Calculated properties

- LuInO$_{3}$ (Ibca): r2SCAN+rVV10 bulk elastic modulus 169 GPa